First-principles data

bare (110) surface of rutile TiO₂, reaction Ti(OCH3)4* + 4 H* (on O) → Ti vacancy holding 4 H + Ti(OCH3)4(g) at a top Ti atom (originally bonded to 5 O), 1.15 nm² surface cell
functional: rev-vdW-DF2//r2SCAN+rVV10
remark: not checked against measurements; a state may be metastable; sensitive to the slab's thickness
desorption energy of the volatile etch product: 2.74 eV

amorphous SiO₂ after drying, with 1.4 free OH/nm² and exposed, strained Si centers, N atom (bonded to 2 C, and to Si of the surface) of intact adsorbed pyridine, coverage = 0.69/nm2
functional: HSE06 ΔSCF on r2SCAN+rVV10 geometries
remark: not checked against measurements; one small patch, and a learned potential made the glass; the surface is metastable, as it has a lower form
core-level N 1s binding-energy shift (relative to N bonded to 2 C in gaseous pyridine): 2.47 eV

Ru substituting for Al at the Σ3 (111)[11̄0] symmetric tilt grain boundary in RuAl with the CsCl structure, 1 antisite/0.62 nm²
functional: r2SCAN
remark: not checked against measurements; the fracture surfaces are metastable
Rice-Wang change in work of separation per antisite atom, with the antisite atom at its most stable site on either fracture surface (negative = embrittling): -0.02 eV
change in the ideal work of separation per unit area, antisite at its energetically preferred site on either fracture surface: -0.01 J/m^2
free-surface segregation energy in RuAl, antisite at its most stable site on either fracture surface, referenced to a bulk substitutional site (negative if bound): -0.36 eV

clean Ir(111), reaction Ta(NMe2)5 → Ta(NMe2)4* + NMe2* (dissociative adsorption), 1.02 nm² surface cell
functional: rev-vdW-DF2//r2SCAN+rVV10
remark: r2SCAN+rVV10 missed its lab check on barriers; crowded by its periodic images
activation energy with respect to the adsorbed reactant: 0.03 eV
ETS − E(separated reactants): -1.33 eV
reverse reaction barrier: 0.72 eV
overall energy barrier (largest rise from any state to a later one): 0.03 eV

4H-SiC, point defect Coᵢ, ground-state configuration in each charge state
functional: HSE06
remark: not checked against measurements
ΔEf (q = +1, EF = E_VBM) at a hydrostatic volume change ΔV/V0 = -1.5%: 175 meV
ΔEf (q = +1, EF = E_VBM) at a hydrostatic volume change ΔV/V0 = +1.5%: -168 meV
formation energy at -2% (001) biaxial strain relative to the unstrained crystal, charge state +1, Fermi level at the valence band maximum: 601 meV
formation energy at +2% (001) biaxial strain relative to the unstrained crystal, charge state +1, Fermi level at the valence band maximum: -375 meV
strain-induced shift in formation energy for charge state q = +1 with EF at the valence band maximum, uniaxial stress along [100], ε = -1%: 166 meV
strain-induced shift in formation energy for charge state q = +1 with EF at the valence band maximum, uniaxial stress along [100], ε = +1%: -61 meV

N dangling bond bonded to three Ga in the Al₂O₃/GaN(0001) interfacial region, 1.2 Å from the Al₂O₃/N-face GaN(0001̄) interface (interface 2), on the GaN side
functional: TASK
remark: one site in one model; the same calculation in HSE06 failed its lab check on Si and SiC
ε(0/-1) − E_VBM, GaN: 0.70 eV

gas-phase reaction SnMe3(nBu) → SnHMe3 + C4H8, C4H8: 1-butene
functional: ωB97M-V//PBE0-D3(BJ)
remark: not checked against measurements
ΔrH(298 K): 99.3 kJ/mol
ΔGr at 298 K and 1 bar: 52 kJ/mol
ΔGr at 500 K and 1 bar: 17 kJ/mol
ΔGr at 700 K and 1 bar: -19 kJ/mol

gaseous RuH2, name: ruthenium dihydride
functional: ωB97X-D3(BJ)
distance between the central Ru atom and a coordinating H atom: 1.565 Å
bond angle ∠(H–Ru–H): 76 deg

a-In-Ga-O (cation ratio In:Ga = 3:1), Ga atom (neighbours O at 1.84, 1.95, 1.96 and 1.98 Å; H at 1.76 Å; nearest metal In at 2.95 Å; 1.76 Å from the defect) at an O vacancy holding one H (charge +1; as H on metal; the missing O was bonded to 1 In and 2 Ga; nearest metals Ga at 2.1 Å, In at 2.3 Å, Ga at 2.7 Å, Ga at 3.3 Å and In at 3.5 Å)
functional: r2SCAN
remark: not checked against measurements; a learned potential made the glass; without the cell's charged background, about 0.2 eV higher per unit of positive charge; with the core hole its sign may differ
Ga 1s binding energy shift in the initial-state approximation, relative to the Ga mean in the pristine film: 0.41 eV
Ga 1s binding energy shift in the initial-state approximation, relative to the same atom without the defect: 0.49 eV

Al/Ta co-doped tetragonal Hf₀.₅Zr₀.₅O₂ (P42/nmc) with 12.5% Al and 12.5% Ta on the cation sites, unstressed, disorder represented by a single Hf₁₂Zr₁₂Al₄Ta₄O₆₄ quasirandom cell
functional: HSE06
remark: not checked against measurements; the tetragonal cell is distorted, and is tetragonal only on average
theoretical band gap (counting any defect levels): 5.29 eV

C (Fd-3m), F on C's site, neutral, 1 unpaired electron, 1e20 defects/cm³
functional: r2SCAN + T-matrix and Boltzmann transport
remark: this method missed its lab check; leaves out scattering by the defect's spin or reorientation
suppression of the phonon thermal conductivity at room temperature: 72 %
extra thermal resistivity at room temperature: 1.1 m K/kW

hydroxylated α-Al₂O₃(0001) termination with 15.3 μ-OH/nm², adsorbed product of the step O-H* + Hf(NEt2)4 → O-Hf(NEt2)3* + HNEt2, coverage = 0.73/nm2
functional: r2SCAN on r2SCAN+rVV10 geometries
remark: the product may have lower forms
E_vac(with adsorbate) − E_vac(without adsorbate): 0.59 eV